Computed values

| compound | space group | functional | ACFDT-RPA exfoliation energy E_exf [meV/Å^2] |
|---|---|---|---|
| Bi1 Li1 O2 | Ibam | the RPA on parting layers (on PBEsol's orbitals, with r2SCAN+rVV10's spacing and relaxation) | 25.0 |
| InSbTe3 | R3m | the RPA on parting layers (on PBEsol's orbitals, with r2SCAN+rVV10's spacing and relaxation) | 18.2 |
| Bi2 Ge1 Te4 | R-3m | the RPA on parting layers (on PBEsol's orbitals, with r2SCAN+D4's spacing and relaxation) | 16.0 |
| Ag2 Cl6 Se1 | R-3 | the RPA on parting layers (on PBEsol's orbitals, with r2SCAN+D4's spacing and relaxation) | 13.1 |